Relaxed structures from a DFT study of the aqueous equilibrium [MoO(OH)3(H2O)] + C2H2O4 ⇌ [MoO(C2O4)(OH)(H2O)2] + H2O; ligand, in any protonation state: oxalate

They can include metastable forms and fragments. Learned potentials proposed many of the starting structures.

A dissolved species (2 C, 5 H, 1 Mo and 8 O atoms, doublet), relaxed in B3LYP-D4 in a continuum of water:
16
pbc="F F F"
Mo 0.717 0.528 -0.329
O 0.6 -1.397 0.406
C -0.014 -2.285 -0.321
O -0.142 -3.465 -0.049
C -0.599 -1.683 -1.637
O -0.368 -0.398 -1.756
O -1.203 -2.359 -2.444
O -0.052 2.227 -0.786
O 2.262 0.529 -0.973
O -1.291 0.442 0.919
O 1.351 1.415 1.528
H -0.596 2.278 -1.591
H -1.67 1.297 1.18
H -1.31 -0.116 1.713
H 0.835 2.173 1.856
H 1.48 0.815 2.285

A dissolved species (2 C, 3 H, 1 Mo and 7 O atoms, doublet), relaxed in B3LYP-D4 in a continuum of water:
13
pbc="F F F"
Mo -0.619 0.156 0.594
O 0.733 -1.293 0.957
C 1.239 -1.953 -0.057
O 2.011 -2.885 0.026
C 0.742 -1.4 -1.426
O 1.108 -1.861 -2.485
O -0.094 -0.4 -1.279
O 0.251 1.164 1.962
O -2.074 -0.472 1.118
O -1.163 1.971 -0.308
H -0.011 2.089 2.12
H -0.91 2.839 0.056
H -1.212 2.046 -1.278

A dissolved species (2 C, 7 H, 1 Mo and 9 O atoms, doublet), relaxed in B3LYP-D4 in a continuum of water:
19
pbc="F F F"
Mo 1.391 -0.621 -0.348
O 0.3 0.716 0.895
C -0.692 1.469 0.642
O -1.327 1.561 -0.419
C -1.151 2.369 1.823
O -2.181 3.144 1.53
O -0.62 2.364 2.909
O 0.02 -0.114 -1.965
O 2.083 -1.367 1.284
O -0.597 -1.812 0.236
O 1.809 -2.274 -1.251
O 2.555 0.487 -0.847
H -0.464 -0.851 -2.373
H -0.67 -2.669 -0.215
H -2.451 2.984 0.6
H -1.441 -1.361 0.066
H 1.502 -2.352 -2.17
H 2.586 -2.196 1.201
H -0.654 0.522 -1.596

A dissolved species (2 C, 5 H, 1 Mo and 8 O atoms, doublet), relaxed in B3LYP-D4 in a continuum of water:
16
pbc="F F F"
Mo 0.649 0.422 -0.323
O 0.426 -1.497 0.417
C -0.081 -2.396 -0.375
O -0.249 -3.572 -0.105
C -0.472 -1.815 -1.769
O -0.214 -0.534 -1.877
O -0.963 -2.502 -2.641
O -0.076 2.069 -1.004
O 2.281 0.441 -0.694
O -1.349 0.439 0.812
O 1.15 1.315 1.605
H -0.178 2.801 -0.371
H -1.461 -0.122 1.598
H -1.791 1.282 1.002
H 1.897 1.939 1.613
H 0.431 1.73 2.112

A dissolved species with 12 outer waters (2 C, 29 H, 1 Mo and 20 O atoms, doublet), relaxed in B3LYP-D4 in a continuum of water:
52
pbc="F F F"
Mo 0.313 -0.032 -1.497
O 0.079 -1.989 -0.766
C -0.579 -2.819 -1.508
O -0.816 -3.989 -1.235
C -1.088 -2.19 -2.842
O -0.771 -0.932 -2.976
O -1.717 -2.845 -3.653
O -0.233 1.702 -2.097
O 1.88 -0.241 -2.064
O -1.72 -0.02 -0.414
O 0.864 0.868 0.32
H -0.981 1.781 -2.756
H -1.984 0.861 -0.05
H -1.838 -0.664 0.329
H 0.604 1.837 0.373
H 0.605 0.423 1.184
O 0.156 3.386 0.008
H 1.05 3.812 0.063
H 0.044 3.072 -0.919
O 0.228 -0.388 2.527
H 0.192 0.08 3.375
H -0.655 -0.821 2.388
O -2.003 -1.659 1.757
H -1.773 -2.63 1.701
H -2.848 -1.605 2.229
O -3.931 2.963 -1.699
H -4.772 2.497 -1.573
H -3.423 2.802 -0.869
O 2.715 4.259 0.177
H 2.971 4.495 1.082
H 3.196 3.416 -0.018
O -2.382 2.445 0.544
H -1.526 2.928 0.562
H -2.755 2.521 1.435
O -1.295 -4.238 1.539
H -0.429 -4.372 1.993
H -1.079 -4.274 0.584
O 4.062 -0.565 0.56
H 4.683 -0.611 1.301
H 3.303 -1.138 0.827
O -2.355 1.988 -3.707
H -2.665 1.105 -3.959
H -2.995 2.301 -3.017
O 1.947 -2.192 1.338
H 1.361 -2.279 0.557
H 1.447 -1.57 1.912
O 3.966 1.951 -0.572
H 4.893 2.084 -0.82
H 3.944 1.068 -0.13
O 1.235 -4.523 2.647
H 1.59 -3.702 2.226
H 1.285 -4.358 3.601

A dissolved species with 12 outer waters (2 C, 29 H, 1 Mo and 20 O atoms, doublet), relaxed in B3LYP-D4 in a continuum of water:
52
pbc="F F F"
Mo 0.454 0.274 -1.117
O 0.483 -1.719 -0.504
C -0.22 -2.559 -1.19
O -0.264 -3.769 -1.012
C -1.048 -1.89 -2.329
O -0.854 -0.603 -2.413
O -1.785 -2.538 -3.049
O -0.371 2.014 -1.441
O 1.862 0.307 -2.02
O -1.229 0.152 0.392
O 1.442 1.082 0.587
H -0.047 2.455 -2.282
H -1.584 0.974 0.838
H -1.142 -0.514 1.119
H 1.064 1.961 0.87
H 1.521 0.471 1.403
O 3.85 2.224 -0.436
H 4.109 2.881 0.227
H 3.063 1.781 -0.056
O 0.963 -4.873 1.24
H 0.977 -5.847 1.105
H 0.609 -4.497 0.404
O -2.135 2.277 1.732
H -2.896 2.669 1.239
H -1.382 2.881 1.561
O -1.078 -4.098 2.833
H -0.891 -4.361 3.747
H -0.31 -4.441 2.3
O 3.236 3.438 -2.827
H 3.831 3.03 -3.474
H 3.447 2.992 -1.969
O 1.607 -0.543 2.574
H 0.682 -0.889 2.676
H 1.823 -0.12 3.419
O 0.636 3.19 -3.599
H 1.587 3.3 -3.337
H 0.299 4.09 -3.721
O -3.078 2.003 -1.947
H -3.169 2.42 -2.816
H -2.105 1.992 -1.768
O -0.954 -1.426 2.588
H -1.025 -2.417 2.681
H -1.508 -1.056 3.292
O 0.204 3.434 0.784
H 0.688 4.27 0.703
H -0.054 3.161 -0.132
O -4.226 3.208 0.201
H -3.855 2.84 -0.642
H -4.215 4.17 0.085
O 0.999 -7.645 0.879
H 1.763 -8.062 1.308
H 0.23 -8.068 1.293
